First-principles data

Formula	Space group	System	Method	Remark	¹³⁹La isotropic hyperfine coupling constant [MHz]	Axial component T of the ¹³⁹La A-tensor (A∥ = a_iso + 2T) [MHz]
hexagonal La2O3	P-3m1	Al on La's site next to Al on La's site, charge +1, spin 1/2, about C1 symmetry, nucleus: La with 7 O at 2.35 to 2.88 Å, 2.75 Å from the atom with the most spin, mean of 2 alike	PBEsol on HSE06 geometries	the isotropic part lacks core polarization	-13.2	-0.51